Calculated properties

Ru5TaSi4, (101)-oriented film, about 9 Å thick (on the ordered crystal's own axes), with Mo for the outermost Ru
functional: DFT-PBEsol
avg. NN distance rNN: 2.455 angstrom
vertical height h between the lowest and highest atoms: 7.915 angstrom
shortest interatomic distance between a substituted site and the remainder of the film: 2.581 angstrom

Mo4WS5Se5 [Cm, no. 8], free-standing 2D crystal, 2 layers
functional: r2SCAN+D3(BJ)
avg. NN distance rNN: 2.439 angstrom
vertical height h between the lowest and highest atoms: 9.818 angstrom
mean interlayer distance: 6.402 angstrom

Mg4TiPt5 [P4/mmm], (110) surface, 4.1 Å film
functional: DFT-r2SCAN
avg. NN distance rNN: 2.667 angstrom
film thickness t from the outermost nuclear positions: 2.487 angstrom
shortest interatomic contact: 2.586 angstrom

Ba2In3Bi2, (100) film, about 12 Å thick (on the ordered crystal's own axes), with Sb for the outermost Bi
functional: DFT-PBEsol
avg. NN distance rNN: 3.187 angstrom
vertical height h between the lowest and highest atoms: 9.162 angstrom
shortest interatomic distance between a substituted site and the remainder of the film: 3.020 angstrom

FeCrSi (110) surface [F-43m, no. 216], 13.1 Å film
functional: DFT-r2SCAN
avg. NN distance rNN: 2.259 angstrom
film thickness t from the outermost nuclear positions: 11.18 angstrom
shortest interatomic contact: 2.191 angstrom

B2PSb [R3m], (11-20) surface, 5.2 Å film
functional: DFT-r2SCAN
avg. NN distance rNN: 2.039 angstrom
film thickness t from the outermost nuclear positions: 4.237 angstrom
shortest interatomic contact: 1.885 angstrom

Fe7Pt6 [R-3m], (10-11) surface, 8.1 Å film
functional: DFT-PBEsol
avg. NN distance rNN: 2.476 angstrom
film thickness t from the outermost nuclear positions: 7.495 angstrom
shortest interatomic contact: 2.319 angstrom

LaNbPO [P4/nmm], (100) surface, 12.0 Å film
functional: DFT-r2SCAN
avg. NN distance rNN: 2.401 angstrom
film thickness t from the outermost nuclear positions: 10.21 angstrom
shortest interatomic contact: 2.241 angstrom

VCoO4 (100) surface [C2/m, no. 12], 11.0 Å film
functional: DFT-HSE06
avg. NN distance rNN: 1.722 angstrom
film thickness t from the outermost nuclear positions: 11.79 angstrom
shortest interatomic contact: 1.549 angstrom

BAs (boron arsenide), (110)-oriented film, about 12 Å thick, with N for the outermost As
functional: DFT-PBEsol
avg. NN distance rNN: 1.865 angstrom
vertical height h between the lowest and highest atoms: 8.975 angstrom
shortest interatomic distance between a substituted site and the remainder of the film: 1.517 angstrom

MgRu2Ge2 [I4/mmm], (100) surface, 6.3 Å film
functional: DFT-r2SCAN
avg. NN distance rNN: 2.515 angstrom
film thickness t from the outermost nuclear positions: 4.432 angstrom
shortest interatomic contact: 2.346 angstrom

Al3GaN2P2 (11-20) surface [P3m1, no. 156], 3.5 Å film
functional: DFT-r2SCAN
avg. NN distance rNN: 1.975 angstrom
film thickness t from the outermost nuclear positions: 2.667 angstrom
shortest interatomic contact: 1.776 angstrom